First-principles data

Within r²SCAN, Lu<sub>2</sub>HSe (P4/nmm) is found to have a magnetization M of 0.00 μ_B/atom.

Within r2SCAN+U, SrLaCoSbO<sub>6</sub> (Pc) is found to have a magnetization M of 0.00 μ_B/atom.

Within r2SCAN+rVV10, AuInMoS<sub>4</sub> (P2<sub>1</sub>) is found to have a magnetization M of 0.00 μ_B/atom.

Na<sub>2</sub>MgMoO<sub>4</sub> (Pmn2<sub>1</sub>) was studied in r2SCAN+U, where its magnetization M equals 0.00 μ_B/atom.

Within r²SCAN, BaGe2O4 (Pnma) is found to have a magnetization M of 0.00 μ_B/atom.

Cs4VS5 (C2/m) was studied in r²SCAN, where its magnetization M equals 0.00 μ_B/atom.

Within r²SCAN, NbV<sub>5</sub>C<sub>3</sub> (C2/m) is found to have a magnetization M of 0.00 μ_B/atom.

Within r²SCAN, ThSi (Pnma) is found to have a magnetization M of 0.00 μ_B/atom.